Simulation summary

crystal, space group, case, method, remark, result
amorphous SiO2 with one OH group to six Si (modelled as Si36O75H6), -, "one triplet O2 molecule, at one cell's bottleneck, in a ring of 10 Si and 10 O atoms, centred 2.28 Å from the nearest atom of the undisturbed glass, closest contact O to O 2.58 Å, at the transition state", r2SCAN+rVV10, the glass is a bond-switching model; the search can miss sites where the gas takes an electron or reacts, net AIM charge on the molecule -0.03 e; spin moment on the molecule normalized to the free-molecule value 0.99; bond length r of the molecule 1.224 Å; largest shift in position of a host atom 0.51 Å; ΔE_strain of the amorphous host 0.17 eV
a-SiO₂ surface at a coverage of 4.1 OH/nm², -, "band of the bend of OH bonded to Si (the lower in wavenumber of 2 such; one mode per cell) at the reacting site after the step O-H* + SiMe3(NMe2) → O-SiMe2(NMe2)* + CH4, 1.5 nm² supercell", GGA-PBEsol, "not checked against measurements; one small patch, and a learned potential made the glass; the product may have lower forms; rough, from few k-points", per-cell infrared absorption intensity summed over x and y in the surface plane 10 km/mol
Si(001)-(2×1) with SB steps having rebonded edges and H passivation away from the reaction site, -, "reaction PCl3(g) → PCl2* + Cl* (dissociative adsorption) at two neighbouring rebonded atoms at a step's foot (bare Si and bare Si), surface cell area 4.73 nm²", r2SCAN+rVV10, -, zero-point energy correction to the adsorption energy before reaction 0.02 eV; difference in zero-point energy between the product and the separated reactants (product minus reactants) 0.04 eV
rutile TiO2 with 1 Al for Ti and 1 Ta for Ti in 8 formula units, -, "lowest arrangement found, (001) film at +2% biaxial strain, space group Cm", r2SCAN+rVV10, not checked against measurements, average distance from Ti to its bonded neighbors 1.955 Å; d_min of Ti bonds 1.805 Å; ECoN(Ti) 5.7; maximum titanium offset with respect to its site in the ideal structure 0.18 Å; average distance from Al to its bonded neighbors 1.931 Å; d_min of Al bonds 1.893 Å
"m-HfO₂ (111) slab in vacuum (P21/c, 3 cation layers)", -, pristine surface, r2SCAN on r2SCAN+rVV10 geometries, not checked against measurements, surface formation energy (mean of both faces) 1.47 J m-2; energy above the bulk monoclinic (P21/c) polymorph 742.3 meV per cation; size of the vacuum-level shift from one face to the other 0.00 eV
the gas-phase reaction SiMe3Cl + H2O → SiMe2Cl(OH) + CH4, -, -, transition-state theory on CCSD(T)//PBE0-D3(BJ), not checked against measurements; the barrier from the reactants' complex may be much higher, base-10 logarithm of the per-molecule reaction rate in s⁻¹ at 200 °C and p(co-reactant) = 100 Pa -18.9; base-10 logarithm of the per-molecule reaction rate in s⁻¹ at 300 °C and p(co-reactant) = 100 Pa -15.1; base-10 logarithm of the per-molecule reaction rate in s⁻¹ at 400 °C and p(co-reactant) = 100 Pa -12.5
the aqueous cleavage of the Si-O bond of Si(OH)3-OSO2OH (a cluster model of SiO2 in sulfuric acid) by OH⁻, -, "3 further explicit waters, etchant at 1 mol/L, associative path", B3LYP-D4/C-PCM, this method missed its lab check, Gibbs free energy increase at 25 °C between the two points that define the ωB97M-V barrier 55.8 kJ mol⁻¹
a regular In-O bond near the interface of amorphous SiO2 on amorphous InGaZnO4 (model 2), -, "0.4 Å into the amorphous SiO2 from interface 1, total charge 0, reaction: In-O + H2O → In-OH + H-O", r²SCAN, one path at one site in one model; the bonds that change differ from those named; an end point may not be fully relaxed; the path dips below its end; not checked against measurements, E_FS relative to neutral site + H₂O(g) 1.59 eV
"Si-O bond breaking by H2O, with assistance from H₃PO₄, in the water-solvated SiF₃-OSi(OH)₂F cluster model of SiO₂", -, "explicit solvation by 3 further H2O, 1 mol dm⁻³ etchant, by an associative mechanism", ωB97M-V/C-PCM//B3LYP-D4, "this method missed its lab check; rough, as its top isn't a saddle", "Gibbs free energy barrier at 25 °C (largest rise from the reactants or any preceding minimum) 51.6 kJ mol⁻¹; log10 k (Eyring, per bond, k in s⁻¹, 25 °C, 1 M etchant) 3.7"
the gas-phase dissociative electron attachment e⁻ + SiCl(NH2) → Si(NH2) + Cl⁻, -, -, B2GP-PLYP-D3(BJ)//ωB97X-D3(BJ), not checked against measurements, thermodynamic threshold (T = 0 K) 0.94 eV
bare W(110) slab, -, "reaction Ru(tmm)(CO)3 → Ru(CO)3* + tmm* (Ru(tmm)(CO)3 = tricarbonyl(trimethylenemethane)ruthenium), 1.13 nm² surface unit cell", r2SCAN+rVV10, -, Ru-C interatomic distance at the TS geometry (min. of 4 bonds broken in the reaction) 2.65 Å; longest of the 4 scissile Ru–C bond lengths in the TS geometry 4.78 Å; lower bound for the imaginary normal-mode frequency of the first-order saddle point 86 1/cm
4H-SiC, P6₃mc, "nearest-neighbor O_C–P_C pair, 4H polytype, charge +1, on the C site with 4 Si at 1.89 Å, atom: O with 2 Si at 1.68 to 1.69 Å, part of the defect", PBEsol ΔSCF on r2SCAN geometries, such values missed their lab check, O 1s binding energy minus that of oxygen substituting for carbon in charge state +2 -2.11 eV
B3 AlP, -, "point defect Oᵢ, q = -2, without phonon-carrier scattering", PBEsol (partly with r2SCAN force constants) + T-matrix and Boltzmann transport, the same calculation in r2SCAN missed its lab check on dopants that give free carriers; the defect's scattering is probably a little low, "lattice contribution to the thermal conductivity at 300 K with 1 × 10¹⁷ defects per cm³ 82.5 W/(m K); lattice thermal conductivity (LTC) with 1 × 10^18 defects/cm^3 at T = 300 K 81.6 W/(m K); phononic thermal conductivity at 300 K with 1 × 10¹⁹ defects per cubic centimetre 73.3 W/(m K); lattice contribution to the thermal conductivity at 300 K with 1 × 10²⁰ defects per cm³ 43.3 W/(m K); lattice thermal conductivity κ_L (300 K, 1e21 defects/cm³) 16.5 W/(m K)"
gaseous SiHFBr, -, name: bromofluorosilyl radical, ωB97M-V//ωB97X-D3(BJ), -, RMS radius of the orbital vacated by vertical ionization 1.7 Å
NiSi, Pmmn, "(001) top surface, current along [100], single crystal with fully diffuse surfaces, with the a axis shorter than b", r2SCAN + a Boltzmann size-effect model, not checked against measurements; its bulk resistivity comes from a calculation that missed its lab check, thin-film resistivity at 295 K and 5 nm thickness 20.8 μΩ·cm; thin-film resistivity at 295 K and 10 nm thickness 16.5 μΩ·cm; thin-film resistivity at 295 K and 20 nm thickness 13.9 μΩ·cm
gas-phase negative ion formation via e⁻ + OsS₃ → OsS₂⁻ + S, -, -, ωB97M-V//ωB97X-D3(BJ), "not checked against measurements; includes a large, rough spin-orbit shift", thermodynamic threshold (T = 0 K) 1.64 eV